## a single Sn adatom at a B step (with a triangular microfacet) of Ir(111)
transition-state theory on RPBE with r2SCAN+rVV10's prefactor results
remark: the same calculation in r2SCAN+rVV10 missed its lab check on barriers
periphery-diffusion hopping rate per path along the foot of the step at 25 °C: 900000 s⁻¹
periphery-diffusion hopping rate per path along the foot of the step at 100 °C: 1.6e+07 s⁻¹
periphery-diffusion hopping rate per path along the foot of the step at 250 °C: 4.3e+08 s⁻¹
periphery-diffusion hopping rate per path along the foot of the step at 400 °C: 2.7e+09 s⁻¹

## single Nb adatom at a close-packed step of Ta(110)
transition-state theory on r2SCAN+rVV10 with PBEsol's prefactor results
remark: this method missed its lab check on barriers; the program warned about an electronic state; the slab's magnetism may be an artefact
periphery-diffusion hopping rate per path along the foot of the step at 25 °C: 47000 s⁻¹
periphery-diffusion hopping rate per path along the foot of the step at 100 °C: 1.7e+06 s⁻¹
periphery-diffusion hopping rate per path along the foot of the step at 250 °C: 9.8e+07 s⁻¹
periphery-diffusion hopping rate per path along the foot of the step at 400 °C: 9.3e+08 s⁻¹

## a single Ru adatom at an A step (with a square microfacet) of Pd(111)
transition-state theory on PBEsol results
remark: the same calculation in r2SCAN+rVV10 missed its lab check on barriers; the adatom is metastable, as it's lower once it enters or rearranges the surface
periphery-diffusion hopping rate per path along the foot of the step at 25 °C: 2.2 s⁻¹
periphery-diffusion hopping rate per path along the foot of the step at 100 °C: 660 s⁻¹
periphery-diffusion hopping rate per path along the foot of the step at 250 °C: 430000 s⁻¹
periphery-diffusion hopping rate per path along the foot of the step at 400 °C: 1.6e+07 s⁻¹

## single Hf adatom at a close-packed step of Rh(100)
transition-state theory on r2SCAN+rVV10 with PBEsol's prefactor results
remark: this method missed its lab check on barriers; the program warned about an electronic state; the slab's magnetism may be an artefact
periphery-diffusion hopping rate per path along the foot of the step at 25 °C: 20 s⁻¹
periphery-diffusion hopping rate per path along the foot of the step at 100 °C: 3400 s⁻¹
periphery-diffusion hopping rate per path along the foot of the step at 250 °C: 1.2e+06 s⁻¹
periphery-diffusion hopping rate per path along the foot of the step at 400 °C: 3.1e+07 s⁻¹